DFT results

orthorhombic Cs2Pb2ClBr5 (Fmm2, no. 42), -0.8% (010) biaxial strain by PBEsol => a 11.08 Å, unit-cell edge length b 11.95 Å, lattice parameter c 11.39 Å, D_calc 4.912 g cm⁻³, avg. NN distance r_NN 3.027 Å, min. Br–1NN distance 2.947 Å
CdHgZn2S4 (P3m1) by PBE => a 4.013 Å, lattice parameter c 13.30 Å, D_calc 5.122 g cm⁻³, avg. NN distance r_NN 2.415 Å
tetragonal KScZr2O6 (I-42m, no. 121), P = 4.5 GPa by LDA => a 5.425 Å, lattice parameter c 8.193 Å, D_calc 4.993 g cm⁻³, avg. NN distance r_NN 2.123 Å, mean bond length between the Sc site and its 4 nearest neighbours 2.090 Å
monoclinic GeBiSbTe4 (P2/m, no. 10), +2% (100) biaxial strain by PBE => a 7.361 Å, unit-cell edge length b 4.434 Å, lattice parameter c 13.93 Å, D_calc 6.817 g cm⁻³, avg. NN distance r_NN 2.983 Å, min. Te–1NN distance 2.924 Å
CuGaAsBr (I212121), -2.25% uniaxial strain along [100] by PBE => a 5.715 Å, unit-cell edge length b 6.024 Å, lattice parameter c 11.50 Å, D_calc 4.832 g cm⁻³, avg. NN distance r_NN 2.442 Å, min. Cu–1NN distance 2.351 Å
trigonal Co2NiSi6 (P-3m1, no. 164) by PBE => a 3.791 Å, lattice parameter c 9.349 Å, D_calc 4.925 g cm⁻³, avg. NN distance r_NN 2.304 Å, min. Si–1NN distance 2.285 Å, longest center-to-vertex distance in the Si coordination polyhedron 2.687 Å
tetragonal Ag6InSi (P4/mmm, no. 123) by r2SCAN => a 4.130 Å, lattice parameter c 8.218 Å, D_calc 9.361 g cm⁻³, avg. NN distance r_NN 2.868 Å, min. In–1NN distance 2.920 Å, longest center-to-vertex distance in the In coordination polyhedron 2.976 Å
trigonal MgCd2ZnS4 (P3m1, no. 156), uniaxial [11-20] strain of +0.8% by PBEsol => a 4.002 Å, lattice parameter c 26.21 Å, D_calc 4.021 g cm⁻³, avg. NN distance r_NN 2.428 Å, min. Cd–1NN distance 2.495 Å, longest center-to-vertex distance in the Cd coordination polyhedron 2.526 Å
TaNb4CrN6 (P3m1) by r2SCAN => a 2.925 Å, lattice parameter c 16.92 Å, D_calc 9.123 g cm⁻³, avg. NN distance r_NN 2.189 Å, min. Nb–1NN distance 2.204 Å, longest center-to-vertex distance in the Nb coordination polyhedron 2.228 Å
trigonal TaWSe4 (P-3m1, no. 164) by r2SCAN+D3(BJ) => a 3.376 Å, lattice parameter c 25.97 Å, D_calc 8.819 g cm⁻³, avg. NN distance r_NN 2.561 Å, min. W–1NN distance 2.546 Å, longest center-to-vertex distance in the W coordination polyhedron 2.546 Å; vs observed: W0.50Ta0.50Se2 (alloy, CdCl2 type, R-3m): density = 8.999 g/cm³ (powder, X-ray density)
Mo4SSe7 (P3m1) by PBE+D3(BJ) => a 3.261 Å, lattice parameter c 25.29 Å, D_calc 6.906 g cm⁻³, avg. NN distance r_NN 2.507 Å, min. Se–1NN distance 2.524 Å, longest center-to-vertex distance in the Se coordination polyhedron 2.533 Å
orthorhombic WMo3Se8 (Pmm2, no. 25), uniaxial [100] strain of +1.5% by rev-vdW-DF2 => a 3.352 Å, unit-cell edge length b 13.00 Å, lattice parameter c 5.702 Å, D_calc 7.373 g cm⁻³, avg. NN distance r_NN 2.537 Å, min. Mo–1NN distance 2.536 Å
orthorhombic PdAuAg2 (Pmm2, no. 25), -3% (001) biaxial strain by PBEsol => a 2.747 Å, unit-cell edge length b 4.541 Å, lattice parameter c 5.031 Å, D_calc 13.73 g cm⁻³, avg. NN distance r_NN 2.747 Å, min. Au–1NN distance 2.747 Å
monoclinic GaAl2N3 (Cm, no. 8), +1% (001) biaxial strain by PBE => a 11.69 Å, unit-cell edge length b 3.189 Å, lattice parameter c 7.433 Å, D_calc 4.112 g cm⁻³, avg. NN distance r_NN 1.918 Å, min. Al–1NN distance 1.903 Å
hexagonal Sc2Ni2N3Cl3 (P-6m2, no. 187) by PBE => a 3.548 Å, lattice parameter c 13.98 Å, D_calc 3.874 g cm⁻³, avg. NN distance r_NN 2.149 Å
monoclinic InAlNSb (Cm, no. 8), -1% (010) biaxial strain by PBEsol => a 16.87 Å, unit-cell edge length b 3.245 Å, lattice parameter c 5.732 Å, D_calc 5.976 g cm⁻³, avg. NN distance r_NN 2.170 Å, min. Al–1NN distance 1.850 Å